Compound & Space group & System & Theory & Remark & Result \\
\hline
vacancy-ordered double perovskite cesium tellurium iodide & - & - & r2SCAN+D3(BJ)-ATM & without LO-TO splitting & highest optical phonon frequency at Γ 158 cm^-1 \\
C16H6S6 & C2/c & P = 3 GPa & DFT-LDA & - & calculated smallest direct gap 1.581 eV \\
CHI3 & P63 & at 8 GPa & DFT-LDA & - & me* 0.43 m_0 \\
Co-Cu-Ni-Al compound Co2Cu3NiAl6 & Pm & +1.5% uniaxial strain parallel to [001] & DFT (PBEsol) & - & DOS near EF (about ±0.4 eV) 0.387 states/eV per atom; energy relative to the unstrained structure 1.542 meV per atom; tension-positive uniaxial stress 2.966 GPa \\
Cs2InH4F & P4/mmm & - & HSE06+BSE & - & median of the optical transition energies 5.784 eV \\
manganese aluminum boride (Mn3AlB4) & Pmmm & +1% equibiaxial strain in (001) & PBEsol+DMFT & - & calculated energy gap 0.00 eV \\
Hf2N2O & C2/m & +1% equibiaxial strain in (001) & HSE06@PBE & - & calculated energy gap 3.24 eV \\
Ir-Co-Al compound IrCo5Al2 & Amm2 & - & r2SCAN meta-GGA & - & lattice parameter a 4.215 angstrom; unit cell dimension b 4.993 angstrom; lattice parameter c 9.070 angstrom; density ρ 9.411 g/cm^3; nearest-neighbor distance averaged over all atoms 2.457 angstrom \\
tantalum disulfide & Fmm2 & using the TaSe2 cell parameters & HSE06+D3(BJ) & - & DOS near EF (about ±0.2 eV) 0.658 states/eV per atom; avg. Fermi velocity vF 3.093 10⁵ m/s \\
niobium silicide (Nb3Si) & I-4 & - & HSE06 hybrid DFT & - & DOS near EF (about ±0.4 eV) 0.591 states/eV per atom \\
D88 pentatitanium trisilicide & - & - & r2SCAN meta-GGA & - & reflectivity at 589 nm 57.09 %; refractive index at 589 nm 3.143; extinction coefficient at 589 nm 3.484; refractive index at 193 nm 2.206; extinction coefficient at 193 nm 2.220 \\
C6H2Cl2N2O & P212121 & using the C6H2Br2N2O cell parameters & DFT-LDA & doubtful: the result may have an error that comes from the set-up or the analysis & me* 5.02 m_0 \\